We ran EAM (force field) on trigonal Ti3Cu4Al2 intermetallic in P-3m1, trigonal and found that its single-crystal elastic constant C11 is 118.6 GPa, its single-crystal elastic constant C12 is 55.44 GPa, its single-crystal elastic constant C13 is 30.04 GPa, its single-crystal elastic constant C33 is 136.2 GPa and its single-crystal elastic constant C44 is 11.65 GPa.